First-principles data

| Crystal | Symmetry | Case | Method | Result |
|---|---|---|---|---|
| (100)-oriented In2AlAs2Sb surface | Imm2 | t_film = 6.4 Å | r2SCAN | surface formation energy 0.6 J m-2 |
| Ta2BP | R-3m | - | r2SCAN | ΔHf -0.7 eV atom⁻¹ |